Si solute at the Ir(111)∥BLG coincidence-lattice interface, 1 solute per 0.83 nm², 13:16 surface-cell coincidence, twist 13.9°, graphene strain -0.5% and -0.5%; rev-vdW-DF2 (remark: the same calculation in r2SCAN missed its lab check; an idealized interface, with no sites tried inside the graphene); Rice-Wang change in the work of separation per solute atom (negative if embrittling) (solute on the Ir fracture surface): -0.22 eV
non-crystalline Ta₂O₅ with 4.7 surface OH groups per square nanometer, reaction O-[C5H13O2Si]* + HfCl4 → O-HfCl3* + [C5H13O2Si]Cl at a full inhibitor layer of trimethoxy(propyl)silane (bound by Si(nPr)(OMe)3 + H* → SiC5H13O2* + CH4O; 1.6 per nm²), less one molecule per cell,, 1.27 nm² periodic slab model; optB88-vdW//r²SCAN+rVV10 (remark: not checked against measurements; one patch of a glass that a learned potential made; the slab has a lower form); transition-state energy (relative to the separated reactants): 0.73 eV; activation barrier (from the adsorbed state): 2.48 eV; reaction energy (from the separated reactants to the adsorbed products): -0.95 eV; reaction energy (from the separated reactants to the separated products): 0.27 eV